| Formula | Symmetry | System | Theory | Remark | Result |
|---|---|---|---|---|---|
| EtSH adsorbed on bare monoclinic ZrO2(001) | - | coverage 0.93 per nm², reacted: split into C2H5S (on Zr) and H (on O), 1 S-H bond opened | ωB97M-V//r2SCAN+rVV10 | not checked against measurements; the surface is metastable, as it has a lower form; other products may be lower | energy change on reactive adsorption of the gas-phase molecule (negative if exothermic) -2.06 eV |
| thermal ALD of CuAl2 on Al/Cu-terminated θ-CuAl2(101) from [CuI]3, then Al(CH3)3 | - | doses: 10 Pa for 2 s then 100 Pa for 10 s, with 5 s purges | a mean-field microkinetic model on r2SCAN+rVV10//rev-vdW-DF2 (worse than guessing on published processes) | this model missed its lab check; growth may be false or begin too cold, as the functionals may put it too far downhill; growth from the precursor alone may be false; saturation is unsure, as dense layers rebuild the surface; unlimited, CVD-like growth from an endless supply of gas, off the film's composition, with solid C favoured | net per-cycle Al growth at 100 °C 0.00 atoms/nm²; net per-cycle Cu growth at 100 °C 60 atoms/nm² |
| isolated Cl adatom on an unsupported SnO monolayer | - | - | rev-vdW-DF2 | not checked against measurements | neutral defect formation energy referenced to Cl₂ gas -0.66 eV |
| Ru1 Ti1 | Pm-3m | Re in solid solution, chemical potentials bounded by the elemental phases or spontaneous vacancy formation, competing compounds not considered | optB86b-vdW on r2SCAN geometries | the same calculation in r2SCAN missed its lab check | activation energy for Ru-vacancy-mediated diffusion at equilibrium under Ru-rich conditions, referenced to the most stable site 7.06 eV; equilibrium activation energy Q for diffusion via Ru vacancies in the Ti-rich limit, measured from its lowest-energy site 5.53 eV |
| Si on W's site beside a vacancy of Se in free-standing monolayer 2H-WSe2 | - | - | HSE06 | such sites, shapes and spins missed their lab check | total spin magnetisation (q = +1) 1 μ_B; separation between the Si atom and its closest neighbour, Se, for q = +1 2.38 Å; Q_B(Si) at q = +1 1.64 e; total spin magnetisation (q = 0) 0.0 μ_B; separation between the Si atom and its closest neighbour, Se, for q = 0 2.37 Å; Q_B(Si) at q = 0 1.68 e |
| alpha-quartz GeO2 | P3121 | F on O's site next to Si on Ge's site, charge 0, spin 1/2, about C1 symmetry, nucleus: Ge with 3 O at 1.77 to 1.78 Å, with the most spin | PBEsol on HSE06 geometries | this charge is never the stable one | germanium-73 quadrupole coupling constant (QCC) -13.8 MHz; Voronoi spin population of the atom 0.434 electrons |
| interstitial-type O defect near the interface of an orthorhombic Hf₀.₅Zr₀.₅O₂(100) layer on non-crystalline SiO₂ | - | depth 1.2 Å in amorphous SiO₂ measured from interface 1, bonds to 1 O and 1 Si in the +2 charge state and to 1 Hf and 1 Si in the -2 state | HSE06 | one site in one model; not converged with the cell's size; this method missed its lab check | ε(0/-2) − E_VBM (orthorhombic Hf₀.₅Zr₀.₅O₂) 2.35 eV; (0/-2) transition level below the conduction band minimum of orthorhombic Hf₀.₅Zr₀.₅O₂ 3.22 eV; defect level (0/-2) above E_V of a-SiO₂ 2.89 eV; energy from the 0/-2 transition level up to the amorphous SiO₂ CBM 4.59 eV |
| reaction Rh(C2H4)2(acac)* → Rh(CH3C(O)CHC(CH2)O)(C2H4)2* + H* on Rh(111) precovered with 5.1 C2H5 per nm² | - | 1.57 nm² cell, acac: acetylacetonate | RPBE//rev-vdW-DF2 | the barrier may be too high, as the path starts above the reactants' lowest state; the reactant is unbound in this method, so this means little | activation energy (E_a) relative to the adsorbed reactant state 2.45 eV |